When tetragonal CuMg2InS4 (space group I-42m, tetragonal) is calculated with r²SCAN, the band gap's slope at 300 K (by thermal expansion) is -0.07 meV/K, the band gap's zero point shift (by thermal expansion) is -25 meV and the band gap's shift at 300 K (by thermal expansion) is -33 meV.
When chalcopyrite ZnSiAs2 (space group I-42d, tetragonal) is calculated with r²SCAN, the band gap's slope at 300 K (by vibrations at a fixed lattice) is -0.32 meV/K, the band gap's zero point shift (by vibrations at a fixed lattice) is -56 meV and the band gap's shift at 300 K (by vibrations at a fixed lattice) is -122 meV.